First-principles data

According to DFT-r2SCAN, Si at the Σ13 (31-40)[0001] symmetric tilt grain boundary in hcp Ru (one solute atom per 0.83 nm²) (remark: only its sign was checked against measurements; the host has moments that may be an artifact) has a Rice-Wang change in the work of separation per solute atom (negative if embrittling) (solute at its most stable site on either fracture surface) of -0.44 eV and a change in the work of separation per area (solute at its most stable site on either fracture surface) of -0.08 J/m².
According to RPBE//r2SCAN+rVV10, the etch step *ZrBr + HBr(g) → *ZrBr-Br + H (on 1 O) (HBr splitting its H-Br bond; once the site has reacted with 1 HBr) on bare monoclinic ZrO2(-111) (1.33 nm² cell) (remark: not checked against measurements; a barrierless path may exist; a higher saddle may lie on the way; other bonds change too; the product isn't quite the equation's; the saddle covers only a later part of the step; the saddle covers only part of the step) has a reverse barrier of 0.39 eV.
At the ωB97M-V/C-PCM//B3LYP-D4 level, the aqueous cleavage of the Si-Si bond of Si(SiH3)2(OH)-SiH3 (a cluster model of silicon) by water (2 further explicit waters, in pure water, direct path with no adduct) (remark: this method missed its lab check) shows a Gibbs energy barrier at 25 °C (largest rise from the reactants or any minimum reached first) of 129.0 kJ/mol and a log10 of the Eyring rate per bond in s⁻¹ (25 °C, in pure water) of -9.8.
According to r2SCAN ΔSCF on r2SCAN+rVV10 geometries, a Ta atom (bonded to 5 N) of intact adsorbed Ta(NMe2)5 on Ir(111) surface with a 1/4 ML (2×2) oxygen overlayer in fcc hollow sites (adsorbate coverage of 0.98 per nm²) (remark: its lab check passed, but had no case like this; its calibration, in a metal, may not carry over; at best metastable, as a reacted form is lower; less sure for a transition metal in a compound) has a core-level Ta 4f7/2 binding energy (from the Fermi level, calibrated to one measured line) of 24.42 eV.
According to DD-RSH-CAM, interstitial Ag in alpha-Si3N4 (space group P31c) (remark: a lower state may be missing; a charge may not be stable; this method missed its lab check on levels) has an emission width at 300 K (hole capture at charge 0) of 0.61 eV.
At the HSE06 on r2SCAN+rVV10 geometries level, an m-HfO2 (110) slab in vacuum (P21/c, 8 cation layers) (clean surface) (remark: not checked against measurements) shows a surface energy (mean of both faces) of 1.51 J/m2, an energy relative to the bulk monoclinic (P21/c) phase of 446.1 meV per cation and a magnitude of the difference between its faces' vacuum levels of 0.00 eV.
At the transition-state theory on optB88-vdW//r2SCAN+rVV10 level, the reaction Mo(C6H6)2 → C12H11Mo* + H* (by C-H scission, on the surface's metal atoms) on pristine TiN(100) (1.16 nm² periodic slab, gas held at 10 Pa) (remark: r2SCAN+rVV10 missed its lab check on sticking probabilities; a structure isn't fully relaxed) shows a log10 of the reverse rate constant in s⁻¹ (250 °C) of -13.4 and a log10 of the reaction probability per collision (250 °C) of -6.4.
According to rev-vdW-DF2, an antiparallel bilayer of ZrSe2 sliding from AbC AcB to AbC BaC stacking (at +2% biaxial strain, sites lettered from the bottom, anions in capitals) (remark: the same calculation in r2SCAN+rVV10 missed its lab check; sensitive to the choice of valence shells) has a width of a shear domain wall (Frenkel-Kontorova model) of 4.27 nm.
According to DFT-PBEsol, randomly distributed substitutional Si on Ti sites in TiSi2 (titanium disilicide) (space group Cmcm) (Ti-site fraction 9%, overall site fraction 3.0/100) (remark: many defects may have changed form on relaxing) has a density of states at the Fermi level of 0.30 states/(eV atom).
According to RPBE//rev-vdW-DF2, Mo(OH) adsorbed on the (110) facet of tetragonal-phase MoSi2 terminated by molybdenum and silicon (remark: the same calculation in rev-vdW-DF2 missed its lab check) has a formation energy (against Mo(s), H2O(g) and H2(g)) of 0.50 eV.
According to transition-state theory with Eckart tunneling on CCSD(T)//ωB97X-D3(BJ), the vapor-phase conversion of ZnCl2 and CH3 into ZnCl and CH3Cl by an abstraction mechanism (remark: this method's rates of abstraction were about tenfold off measurements; its basis overbinds saddles with such heavy atoms, so the barrier is probably too low) has a log10 of the rate constant in cm³ molecule⁻¹ s⁻¹ (100 °C, high-pressure limit) of -26.5, a log10 of the rate constant in cm³ molecule⁻¹ s⁻¹ (200 °C, high-pressure limit) of -23.3, a log10 of the rate constant in cm³ molecule⁻¹ s⁻¹ (300 °C, high-pressure limit) of -21.2 and a log10 of the rate constant in cm³ molecule⁻¹ s⁻¹ (400 °C, high-pressure limit) of -19.7.
According to RPBE, Ga at the coincidence boundary between Cu (111) and Ru (0001) (one impurity atom per 0.72 nm², near-coincidence match of 13:12 surface cells, in-plane rotation 16.1°, misfit accommodated by straining the ruthenium -2.7% and -2.7%) (remark: not checked against measurements; an idealized interface, with no sites tried inside the Ru) has a segregation energy from a substitutional site in bulk Cu (negative if bound) (most stable site) of -0.32 eV.
According to r2SCAN (VASP), Be on In's site at the intrinsic stacking fault on (111) in InAs (space group F-43m) (charge -1) has a Bader charge of Be (on the site nearest the fault plane) of 1.5 e, a shortest Be-As distance (on the site nearest the fault plane) of 2.340 Å, a displacement of Be off its site (on the site nearest the fault plane) of 0.01 Å, a Bader charge of Be (far from the fault) of 1.5 e, a shortest Be-As distance (far from the fault) of 2.340 Å and a displacement of Be off its site (far from the fault) of 0.01 Å.
At the HSE06 ΔSCF on r2SCAN+rVV10 geometries level, a surface Zn atom (bonded to 4 O; 1.2 Å below the adsorbate-free surface's top heavy atom; one of 2 alike) beside the adsorbed product of the step O-H* + ZnEt2 → O-ZnEt* + C2H6 on hydroxyl-covered wurtzite-type ZnO(0001) bearing 5.6 bridge-bonded OH groups per square nanometer (adsorbate coverage of 0.92 per nm²) (remark: its lab check passed, but had no case like this; the slab has an unscreened polarization field; the slab's own field lowers the top's lines by roughly 0.2 eV against the substrate's; the product may have lower forms) shows a core-level Zn 2p3/2 binding-energy shift (relative to the substrate's own line) of 0.40 eV.
According to HISS, N on Si's site near the interface of Al2O3 on Si(001) (d = 3.5 Å into Si, interface 1: upper Si(001)/Al2O3) (remark: one site in one model; includes a wider rearrangement of the stack; the same calculation in HSE06 missed its lab check) has a transition level above valence band of Si (+1/0) of 0.67 eV.
At the PBEsol + non-self-consistent spin-orbit coupling on rescaled r2SCAN geometries level, a free-standing 0.98 nm diameter [111] nanowire of Ag (space group Fm-3m) (31 atoms per repeat, 300 K, current along the wire) (remark: not checked against measurements) shows a ballistic conductance of 5.56 G₀, a ballistic conductance per cross-sectional area of 0.586 ×10¹⁵ S/m², a ratio to the bulk's ballistic conductance per area of 0.666 and a ratio to the bulk's conductivity (at the same constant relaxation time) of 0.332.
According to ωB97M-V//ωB97X-D3(BJ), the gas-phase dissociation C6H5I⁺ → Ph⁺ + I (parent molecule: iodobenzene) (remark: not checked against measurements) has a dissociation energy at 0 K of 2.26 eV.
According to r2SCAN with semicore states, an In atom (bonded to 5 O at 2.05 to 2.45 Å) in amorphous 3:1:2 indium-gallium-zinc oxide (pristine, quenched model 7) (remark: such values missed their lab check, which had only other elements; a learned potential made the glass) has a quadrupole coupling C_Q of ¹¹⁵In of -341 MHz.
According to r2SCAN+rVV10//rev-vdW-DF2, H atom transfer from adsorbed COH to the Si-terminated NbSi2(10-12) surface, leaving CO* (remark: not checked against measurements) has a reaction energy (each species adsorbed separately) of -0.94 eV.
According to scalar-relativistic CCSD(T), the Li + Se system (two neutral atoms in free space) (CM-frame energies, classical scattering off the repulsive wall of the lowest electronic state found) (remark: not checked against measurements) has a momentum-transfer cross section (at 100 eV) of 1.76 Å², a momentum-transfer cross section (at 300 eV) of 0.902 Å², a momentum-transfer cross section (at 1000 eV) of 0.359 Å² and a momentum-transfer cross section (at 3000 eV) of 0.134 Å².
According to B2GP-PLYP-D3(BJ)//ωB97X-D3(BJ), gaseous CFBr2 (name: dibromofluoromethyl radical) (remark: not checked against measurements) has a vertical ionization energy of 8.79 eV, a vertical electron affinity of 0.85 eV, an adiabatic electron affinity of 2.26 eV and an anion vertical detachment energy of 3.42 eV.
According to RPBE + a Boltzmann size-effect model, L12 TaIr3 (space group Pm-3m) (averaged over orientations, single crystal with fully diffuse surfaces) (remark: not checked against measurements; its bulk resistivity comes from a calculation that missed its lab check) has a thin-film resistivity at 295 K (5 nm thick) of 21.6 μΩ cm, a thin-film resistivity at 295 K (10 nm thick) of 15.7 μΩ cm, a thin-film resistivity at 295 K (20 nm thick) of 12.4 μΩ cm and a thin-film resistivity at 295 K (50 nm thick) of 10.2 μΩ cm.
According to DFT-HSE06, N on Si's site with added H near the interface of pseudomorphic Si0.75Ge0.25 on Si(001) (3.7 Å into the Si from interface 1) (remark: one site in one model) has a net spin moment (charge state 0) of 0.00 μB.
According to PBEsol at r2SCAN's lattice, an O–C defect pair (O_i–C_Al) in corundum (alumina) (C1 geometry, q = +2) has a mean distance from C to 3 O neighbours (for the defect's C) of 1.385 Å and a bond length O-O (at the defect) of 1.412 Å.